{"formula": "cubic palladium diselenide", "case": "oxygen dopant on a selenium site, substitution level 1/16", "xc": "DFT (LDA)", "density of electronic states g(E) within roughly 0.4 eV on either side of the Fermi level [states/eV per atom]": 0.568}
{"formula": "AlTaSeS3", "sg": "C2/m", "xc": "r2SCAN+D3(BJ)", "atomic volume [Å3/atom]": 20.9}
{"formula": "barium digermanide", "sg": "Cmmm", "xc": "DFT (LDA)", "density of electronic states g(E) within roughly 0.4 eV on either side of the Fermi level [states/eV per atom]": 0.496}
{"formula": "O9 Sc1 Sr3 Ti2", "sg": "P-3m1", "case": "neutral vacancy on the titanium sublattice, 30-atom supercell", "xc": "hybrid DFT (HSE06)", "density of electronic states g(E) within roughly 0.4 eV on either side of the Fermi level [states/eV per atom]": 0.566}
{"formula": "neptunium monotelluride", "sg": "Fm-3m", "case": "(110) face, 6.5 Å thick layer", "xc": "DFT (r2SCAN)", "vacuum work function [eV]": 3.12}
{"formula": "4Hb-tantalum(IV) selenide", "case": "vanadium dopant on a tantalum site (site 2 of 2), 6.25% V substitution", "xc": "r2SCAN+D3(BJ)", "unit-cell parameter a [Å]": 3.464, "c lattice constant [Å]": 25.25, "average distance from the impurity site to the 6 nearest atoms [Å]": 2.565, "per-atom volume change ΔV/V0 [%]": -0.033}
{"formula": "In1 N1 Ti2", "sg": "P63/mmc", "case": "(10-10) face, 13.2 Å thick layer", "xc": "DFT (LDA)", "vacuum work function [eV]": 3.55}
{"formula": "Au1 Bi1 Te1", "sg": "P213", "case": "(001) face, 6.9 Å thick layer", "xc": "DFT-PBEsol", "E_vac − E_VBM [eV]": 4.59}
{"formula": "Ag1 In1 Sn2", "sg": "P4/mmm", "case": "cadmium dopant on a silver site, substitution level 1/9", "xc": "DFT-PBEsol", "remark": "doubtful", "density of electronic states g(E) within roughly 0.4 eV on either side of the Fermi level [states/eV per atom]": 0.372}
{"formula": "Y4Po3Te", "sg": "Pm-3m", "xc": "DFT-PBEsol", "bulk modulus B0 [GPa]": 62}
{"formula": "L21 Co2FeAl", "case": "cadmium dopant on an aluminum site, substitution level 1/8", "xc": "DFT-PBEsol", "remark": "doubtful", "total magnetization of the cell [μB]": 38.95}
{"formula": "FrCdCl3", "sg": "Pm-3m", "case": "neutral Cd vacancy, 40-atom cell", "xc": "DFT-PBEsol", "remark": "doubtful: the moment doesn't fit the electron count, so bands are partly filled on this k-mesh", "calculated width of the largest electronic gap close to EF [eV]": 2.426, "calculated gap between the highest occupied and lowest unoccupied levels [eV]": 0.000}
{"formula": "Mo1 Pd6 Ti1", "sg": "Pmm2", "case": "neutral vacancy on the palladium sublattice (site 3 of 4), 32-atom host supercell, chemical potentials taken from the elemental phases", "xc": "DFT (r2SCAN)", "formation enthalpy [eV]": 1.92}
{"formula": "In2 Se1 Te1", "sg": "R-3m", "case": "neutral vacancy on the tellurium sublattice, 28-atom host supercell, chemical potentials taken from the elemental phases", "xc": "PET-OMat-S (machine-learned potential)", "formation enthalpy [eV]": 1.16}
{"formula": "MgSc3Zn", "sg": "Cmcm", "xc": "WC", "density of electronic states g(E) within roughly 0.2 eV on either side of the Fermi level [states/eV per atom]": 1.130}
{"formula": "Ag2 Co2 O6 Te1", "sg": "C2/m", "xc": "r2SCAN+rVV10", "maximum site-projected spin moment [μB]": 2.668}
{"formula": "Hg4 Se2 Te3 Zn1", "sg": "Cm", "xc": "hybrid DFT (HSE06)", "calculated energy band gap [eV]": 0.00}
{"formula": "wolfram", "sg": "Pm-3n", "case": "substitutional lanthanum atom (12-fold site), 3.12% La substitution", "xc": "MGGAC", "density of electronic states g(E) within roughly 0.4 eV on either side of the Fermi level [states/eV per atom]": 0.515}
{"formula": "HfZrCoAs", "case": "(100) film, about 10 Å thick (on the ordered crystal's own axes), with Sb for the outermost As", "xc": "HSEsol", "calculated energy band gap [eV]": 0.00}
{"formula": "Nb1 Pt1 S6 Sn1", "sg": "P3m1", "xc": "r2SCAN+rVV10", "density of electronic states g(E) within roughly 0.4 eV on either side of the Fermi level [states/eV per atom]": 0.218}
{"formula": "Au4 Nb1", "sg": "I4/mmm", "xc": "DFT-PBEsol", "density of electronic states g(E) within roughly 0.2 eV on either side of the Fermi level [states/eV per atom]": 0.501, "GH [GPa]": 37.61, "Young's modulus (Voigt–Reuss–Hill average) [GPa]": 105.5, "second-order elastic constant C11 [GPa]": 223.1, "second-order elastic constant C12 [GPa]": 141.7, "second-order elastic constant C13 [GPa]": 171.8}
{"formula": "Co2 Ga1 Ge1", "sg": "Fm-3m", "xc": "DFT-PBEsol", "unit-cell parameter a [Å]": 5.715, "ρ [g cm⁻³]": 9.261, "mean NN distance [Å]": 2.475, "minimum nearest-neighbour distance [Å]": 2.475}
{"formula": "alpha-P3N5", "sg": "C2/c", "case": "O substituting for N (site 2 of 3), 1 in 20", "xc": "DFT-PBEsol", "total magnetization of the cell [μB]": 1, "maximum site-projected spin moment [μB]": 0.162}
{"formula": "V2AlF9", "sg": "P-3m1", "xc": "r2SCAN+rVV10", "calculated width of the largest electronic gap close to EF [eV]": 0.481, "calculated gap between the highest occupied and lowest unoccupied levels [eV]": 0.353}